First-principles data

| formula | system | functional | remark | result |
|---|---|---|---|---|
| amorphous SiO2 with 4.1 OH per nm² | reaction C2H2N3* + H2 → triazole + H* at a full inhibitor layer of 1,2,4-triazole (bound by triazole + OH* → C2H2N3* + H2O; 3.4 per nm²), 1.45 nm² cell, gas at 10 Pa | transition-state theory on r2SCAN+rVV10 | this method missed its lab check on layers' densities and losses; one patch of a glass that a learned potential made; the loss may only thin the layer; the slab has a lower form | base-10 logarithm of the per-site net rate in s⁻¹ at 150 °C, assuming no competing reactions -13.2; base-10 logarithm of the per-site net rate in s⁻¹ at 250 °C, assuming no competing reactions -10.3; base-10 logarithm of the per-site net rate in s⁻¹ at 350 °C, assuming no competing reactions -8.2; base-10 logarithm of the per-site net rate in s⁻¹ at 450 °C, assuming no competing reactions -6.8 |
| bare TiN(100) | bis(ethylcyclopentadienyl)ruthenium adsorbed on a full inhibitor layer of N,N-dimethylaniline (bound by PhNMe2 → C8H10N* + ½ H2; 2.2 per nm²), less one molecule per cell,, 1.78 nm² cell | r2SCAN+rVV10 | its electronic state is in doubt | minimum interatomic distance between C of the adsorbed molecule and Ti of the substrate surface 2.89 Å; Δz of the precursor's Ru from the undisturbed layer's top heavy atom, positive above it 0.0 Å; net Bader charge of the adsorbed molecule -0.05 e |
| LiF(100) | reaction Li* + F* + HBr(g) → Li vacancy + LiBr(g) + HF(g) at a top Li atom (originally bonded to 5 F), 1.18 nm² cell | HSE06-D3(BJ)//r2SCAN+rVV10 | r2SCAN+rVV10 missed its lab check on which materials etch | overall reaction energy per removed atom 3.67 eV |
| the reaction Mo(PhMe)2(g) + 14 O2(g) → Mo(s) + 14 CO2(g) + 8 H2(g) | - | CCSD(T) with measured sublimation enthalpies | - | ΔH_r at 298 K -59.94 eV |
| rutile GeO2 | gallium-hydrogen pair (Ga_{Ge}–H_{i}), charge 0, C1 symmetry, local vibrational mode: the highest of 3, mainly a stretch of O-H | r²SCAN | - | mode frequency (harmonic) 3383 cm^-1; harmonic frequency with the defect's H replaced by D 2463 cm^-1; harmonic frequency ω with an O atom 0.98 Å away from the defect's H labeled as ¹⁸O instead of ¹⁶O 3373 cm^-1 |
| Si36F8O68 model of FSG (SiOF) containing 7 atom % F | reaction Si-F + H2 → Si-H + HF of one molecule with one Si-F bond, lowest among the bonds of this kind examined | r2SCAN on r2SCAN+rVV10 geometries | barely checked against measurements; the glass is a bond-switching model; probably about 0.2 eV too low, to judge by coupled cluster on molecules | transition-state energy relative to the gas-phase molecule and pristine glass 2.56 eV |
| a-Si3N4 with 4.3 NH2/nm² and 4.3 NH/nm² | BCl3 adsorbed, 1.16 nm² surface unit cell | rev-vdW-DF2//r2SCAN+rVV10 | not checked against measurements; includes a surface proton's move; one patch of a glass that a learned potential made; the slab has a lower form | adsorption energy of the intact molecule, negative when bound -1.74 eV |
| [Pd(SO4)(H2O)3] species in an aqueous medium | square planar, singlet, ligand bound by 1 sulfuryl O; ligand, in any protonation state: sulfate | ωB97M-V/SMD//B3LYP-D4 with no outer waters | - | Wiberg bond order from Pd to the ligand's sulfuryl O 0.44; lowest Pd–OH2 Wiberg bond index 0.28; largest Pd–water Wiberg bond order 0.34 |